DFT results

tetragonal P42/nmc HfO2 with Mg substituting 6.25% of the cation sites and charge-compensating vacancies on 3.12% of the O sites, in-plane cell vectors of the polar phase's (001) plane scaled by -2% biaxial strain, own orientation of lowest energy, one special quasi-random Hf30Mg2O62 cell; PBEsol (remark: the same calculation in r2SCAN+rVV10 missed its lab check; the tetragonal cell is distorted, and is tetragonal only on average); mean strain-clamped static permittivity, electronic plus ionic 30.9; mechanically clamped static dielectric constant in the film's thickness direction, with the fourfold axis in that direction 20.6; smallest principal component of the clamped static dielectric tensor 20.5; ε2^S (static, ε1^S ≤ ε2^S ≤ ε3^S, principal values) 32.9; maximum principal value of the clamped static dielectric tensor (constant strain) 39.4
loss of one H atom from adsorbed CH3CH2OH to the Ru(0001) surface, leaving CH2CH2OH* and H*, at a chlorine precoverage of 5.9 atoms per nm², slab area 1.02 × 10⁻¹⁴ cm² per cell; harmonic transition-state theory on rev-vdW-DF2 (remark: this method missed its lab check on clean surfaces' barriers; the barrier may be too high, as the path starts above the reactants' lowest state; any barrier to entering the layer is left out); log10 of the reactive uptake coefficient at 300 °C, excluding site blocking by the layer -2.9
vitreous Ga2O3, reaction Ga-O + H2S → Ga-SH + H-O of one molecule with one Ga-O bond, one representative bond, d(Ga–O) = 2.01 Å, forming ∠Ga–O–Ga = 107° and 131°, attacked Ga bound to 6 O, leaving O to 3 Ga; PBE0-D3(BJ) on r2SCAN+rVV10 geometries (remark: not checked against measurements; a learned potential made the glass; other bonds change too; the search is unsure in glasses with a metal); energy of the molecular precursor state relative to the gas-phase molecule plus the empty glass 2.51 eV
H:Si0.5Ge0.5(100)-2×1 with both atoms of every dimer singly H-terminated, band of the antisymmetric Hf-N stretch of N bonded to two C and Hf (mixed with the rock of CH3 bonded to N; symmetric N-C stretch of CH3 bonded to N; 2 modes per cell) at the reacting site after the step Si-H* + Hf(NMe2)4 → Si-Hf(NMe2)3* + HNMe2, computational cell 1.2 nm² in area; rev-vdW-DF2 (remark: not checked against measurements; one random arrangement of the alloy; the product may have lower forms); IR intensity per cell from the dynamic dipole normal to the surface 0.1 km/mol
ZnTe (F-43m) with I on 1.56% of the Te sites (2.8×10²⁰ cm⁻³), periodic array of neutral dopants, at the undoped r2SCAN+rVV10 lattice, no spin-orbit coupling; r2SCAN (remark: the same calculation in HSE06 missed its lab check); Burstein–Moss shift of the undoped host at the same electron concentration in the rigid-band approximation 0.534 eV; m*_opt (undoped host, rigid bands, same electron concentration) 0.232 m_0; unscreened plasmon energy of the undoped host at matched electron density in the rigid-band approximation (RBA) 1.29 eV
amorphous mixed oxide of indium, gallium and zinc in the atomic proportions 2:1:3, O atom (bonded to 1 In, 1 Ga and 1 Zn; 2.69 Å from the defect) at an O vacancy with one H 2.2 Å away (charge -1; as H on metal; the missing O was bonded to 1 Ga and 2 Zn; the metals nearest to the vacant site are In at 1.6 Å, In at 1.8 Å, Ga at 2.5 Å, Zn at 2.6 Å and Zn at 3.2 Å); r2SCAN (remark: such values missed their lab check; a learned potential made the glass; the structure isn't a minimum in HSE06; metals trap two of the electrons, and in HSE06 such forms are almost never as stable as charge +1; includes a lasting rearrangement of the glass); ¹⁷O C_Q 3.65 MHz; asymmetry parameter of the nuclear quadrupole interaction 0.26
baddeleyite-type hafnium(IV) oxide, silicon-copper pair (Si_{Hf}–Cu_{i}), charge state +1; r2SCAN (remark: such values missed their lab check); initial-state ΔEB(O 1s), defective minus perfect crystal, for a single atom 1.6 Å from the defect centre (lower signed value of 2 site types there) 0.69 eV; initial-state O 1s core-level shift (CLS, binding-energy scale) from pristine bulk for one atom in the shell 1.6 Å from the defect center, higher in value of the shell's 2 site classes 0.80 eV; initial-state O 1s BE shift vs. pristine bulk (one atom, 2.1 Å from defect center) 0.22 eV; initial-state O 1s BE shift vs. pristine bulk (one atom, 2.4 Å from defect center) 0.48 eV; initial-state ΔEB(O 1s), defective minus perfect crystal, for a single atom 2.6 Å from the defect centre (lower signed value of 2 site types there) -0.46 eV; initial-state O 1s core-level shift (CLS, binding-energy scale) from pristine bulk for one atom in the shell 2.6 Å from the defect center, higher in value of the shell's 2 site classes 0.49 eV
zinc-blende gallium monoarsenide, gallium-vacancy pair (Ga_{As}–V_{As}), charge 0, spin 1/2, about C1 symmetry, nucleus: Ga with 4 Ga at 2.41 to 2.58 Å, part of the defect and with the most spin; r2SCAN on HSE06 geometries (remark: the isotropic part lacks core polarization; in a test radical the isotropic part was over 25% off the all-electron value); A_iso(⁶⁹Ga) -79.6 MHz; anisotropic part (A∥ − a_iso)/2 of the ⁶⁹Ga hyperfine interaction 72.4 MHz
Br-substituted TiO2-terminated tetragonal SrTiO3(001), initially bare, with 5.0 O per nm² each swapped for 2 Br, periodic surface cell, 1.21 nm² in area; r2SCAN+rVV10 (remark: a rebuilt layer, which a real surface needn't reach; from a provisional projection); back-bond strength as mean ICOHP before modification, Ti–O bonds that stay intact at surface Ti bonding to 1 added Br -4.74 eV; final-state average ICOHP of the unbroken back bonds to O of surface Ti atoms having 1 added Br neighbours -4.61 eV
amorphous Ga-Zn oxide (Ga:Zn = 2:1), Ga atom (with a share of the trapped electrons; neighbours O at 1.85, 1.90 and 1.94 Å; H at 1.94 Å; nearest metal Ga at 2.45 Å; 1.68 Å from the defect) at an O vacancy holding one H (charge -1; as H on metal; the missing O was bonded to 3 Ga; nearest metals Ga at 1.7 Å, Ga at 1.8 Å, Ga at 2.2 Å, Zn at 2.9 Å and Ga at 3.1 Å); LAK ΔSCF on r2SCAN geometries (remark: not checked against measurements; a learned potential made the glass; metals trap two of the electrons; without the cell's charged background, about 0.2 eV higher per unit of positive charge); Ga 2p binding energy relative to the average for gallium in the defect-free film -0.42 eV
gas-phase reaction Mo(cyclo[CH2CHCHCHCHCHCH])(CO)2 + Si(NH2)(OSiH3)3 → MoH(NHSi(OSiH3)3)(cyclo[CH2CHCHCHCHCHCH])(CO)2, second reactant: a molecular model of an amino group on oxide; surface modeled: silicon oxynitride; r2SCAN-D4//ωB97X-D3(BJ) (remark: not checked against measurements); 298 K activation enthalpy for the singlet channel measured from the separated-reactant asymptote -9.5 kJ mol⁻¹
antipolar orthorhombic (Pbca) HfO2 with N on 1.56% of the anion sites and H on 1.56% of the anion sites, Hf32O62NH supercell, cell shape and volume relaxed to zero stress; PBEsol (remark: not checked against measurements); short lattice constant of the pseudocubic cell 4.991 angstrom; length of the middle pseudocubic axis 5.053 angstrom; pseudocubic long-axis length 5.215 angstrom